When the gas-phase dissociative ionization e⁻ + nBuOH → nBu + OH⁺ + 2 e⁻ (parent molecule: 1-butanol) is calculated with r2SCAN-D4//ωB97X-D3(BJ), the reaction threshold energy from thermochemistry at 0 K is 16.68 eV. We ran PBE0-D3(BJ)//ωB97X-D3(BJ) on the polar dissociation of an isolated C2F5I molecule to CF2I⁺ and CF3⁻ by electron impact (parent molecule: pentafluoroiodoethane) (remark: not checked against measurements) and found that its reaction threshold energy from thermochemistry at 0 K is 10.27 eV. When the gas-phase dissociative electron attachment e⁻ + InH3(PMe3) → InH2(PMe3) + H⁻ is calculated with CCSD(T)//ωB97X-D3(BJ) (remark: not checked against measurements), the reaction threshold energy from thermochemistry at 0 K is 2.40 eV. We ran PBE0-D3(BJ)//ωB97X-D3(BJ) on the gas-phase ion-pair formation e⁻ + ScCl3(NCMe) → ScCl2(NCMe)⁺ + Cl⁻ + e⁻ (NCMe: acetonitrile) (remark: not checked against measurements) and found that its reaction threshold energy from thermochemistry at 0 K is 7.45 eV. We ran CCSD(T)//ωB97X-D3(BJ) on the gas-phase dissociative electron attachment e⁻ + Al(nPr)Cl → Al(nPr) + Cl⁻ (remark: not checked against measurements) and found that its reaction threshold energy from thermochemistry at 0 K is 0.11 eV. When the gas-phase dissociative ionization e⁻ + RuO2 → RuO⁺ + O + 2 e⁻ is calculated with ωB97M-V//ωB97X-D3(BJ) (remark: not checked against measurements; unsure, as CCSD(T) disagrees; a ground state's spin is unsure), the reaction threshold energy from thermochemistry at 0 K is 13.56 eV. We ran B2GP-PLYP-D3(BJ)//ωB97X-D3(BJ) on the polar dissociation of an isolated Rh(SiH3)(CO)4 molecule to Rh(CO)4⁺ and SiH3⁻ by electron impact (remark: not checked against measurements) and found that its reaction threshold energy from thermochemistry at 0 K is 8.46 eV. We ran PBE0-D3(BJ)//ωB97X-D3(BJ) on dissociative electron attachment to gas-phase Ir(PF3) giving PF3⁻ and Ir (remark: not checked against measurements; includes a large, rough spin-orbit shift) and found that its reaction threshold energy from thermochemistry at 0 K is 2.77 eV. We ran PBE0-D3(BJ)//ωB97X-D3(BJ) on the gas-phase dissociative electron attachment e⁻ + InMe2(O2CH) → InMe(O2CH)⁻ + CH3 (remark: not checked against measurements) and found that its reaction threshold energy from thermochemistry at 0 K is 0.86 eV. We ran B2GP-PLYP-D3(BJ)//ωB97X-D3(BJ) on the gas-phase electron–GaCl2(OH2) collision process yielding the GaCl(OH2)⁺ fragment ion, a neutral Cl atom and 2 free electrons (remark: not checked against measurements) and found that its reaction threshold energy from thermochemistry at 0 K is 10.86 eV. We ran CCSD(T)//ωB97X-D3(BJ) on the gas-phase ion-pair formation e⁻ + SiCl2(NEtMe) → SiCl2⁻ + NEtMe⁺ (rearranged) + e⁻ (remark: not checked against measurements) and found that its reaction threshold energy from thermochemistry at 0 K is 6.33 eV. We ran r2SCAN-D4//ωB97X-D3(BJ) on the gas-phase dissociative electron attachment e⁻ + P(tBu)Cl2 → P(tBu)Cl⁻ + Cl (remark: not checked against measurements) and found that its reaction threshold energy from thermochemistry at 0 K is 2.30 eV. When the gas-phase dissociative ionization e⁻ + ZnCpMe → ZnCp⁺ + CH3 + 2 e⁻ is calculated with r2SCAN-D4//ωB97X-D3(BJ) (remark: not checked against measurements), the reaction threshold energy from thermochemistry at 0 K is 10.59 eV. We ran PBE0-D3(BJ)//ωB97X-D3(BJ) on the gas-phase dissociative ionization e⁻ + C5Me5H → C10H15⁺ (SMILES [CH2]C1=C(C)C(C)C(C)=C1C) + H + 2 e⁻ (parent molecule: pentamethylcyclopentadiene) and found that its reaction threshold energy from thermochemistry at 0 K is 10.16 eV. When dissociative electron attachment to gas-phase SiCl(OH)2 forming OH⁻ and SiCl(OH) is calculated with CCSD(T)//ωB97X-D3(BJ) (remark: not checked against measurements), the reaction threshold energy from thermochemistry at 0 K is 1.65 eV. When the gas-phase dissociative electron attachment e⁻ + MoCl(CO) → Mo(CO) + Cl⁻ is calculated with B2GP-PLYP-D3(BJ)//ωB97X-D3(BJ) (remark: not checked against measurements), the reaction threshold energy from thermochemistry at 0 K is 1.37 eV. We ran r2SCAN-D4//ωB97X-D3(BJ) on dissociative electron ionisation of an isolated Co(CO)(NO)(PH3) molecule into Co(NO)(PH3)⁺, neutral CO and 2 outgoing electrons (remark: not checked against measurements; a ground state's spin is unsure) and found that its reaction threshold energy from thermochemistry at 0 K is 8.70 eV. We ran PBE0-D3(BJ)//ωB97X-D3(BJ) on the gas-phase dissociative electron attachment e⁻ + InH2(NEt2) → InH2 + NEt2⁻ (remark: not checked against measurements) and found that its reaction threshold energy from thermochemistry at 0 K is 1.93 eV. When the gas-phase dissociative ionization e⁻ + AlMe(SiH3) → AlMe + SiH3⁺ + 2 e⁻ is calculated with CCSD(T)//ωB97X-D3(BJ) (remark: not checked against measurements), the reaction threshold energy from thermochemistry at 0 K is 9.49 eV. We ran CCSD(T)//ωB97X-D3(BJ) on the gas-phase ion-pair formation e⁻ + HfCpMe2 → HfMe2⁺ + Cp⁻ + e⁻ (remark: not checked against measurements) and found that its reaction threshold energy from thermochemistry at 0 K is 9.16 eV. When the gas-phase dissociative ionization e⁻ + HfCl(NMe2)2 → Hf(NMe2)2 + Cl⁺ + 2 e⁻ is calculated with PBE0-D3(BJ)//ωB97X-D3(BJ) (remark: not checked against measurements), the reaction threshold energy from thermochemistry at 0 K is 18.28 eV. We ran r2SCAN-D4//ωB97X-D3(BJ) on the gas-phase dissociative electron attachment e⁻ + Sb(OMe) → Sb⁻ + OCH3 (remark: not checked against measurements) and found that its reaction threshold energy from thermochemistry at 0 K is 1.31 eV. When the gas-phase dissociative electron attachment e⁻ + CFBrI2 → CFBrI + I⁻ is calculated with ωB97M-V//ωB97X-D3(BJ) (remark: not checked against measurements), the reaction threshold energy from thermochemistry at 0 K is -1.13 eV. When the gas-phase dissociative electron attachment e⁻ + LaHEt2 → LaHEt + C2H5⁻ is calculated with PBE0-D3(BJ)//ωB97X-D3(BJ) (remark: not checked against measurements), the reaction threshold energy from thermochemistry at 0 K is 2.98 eV.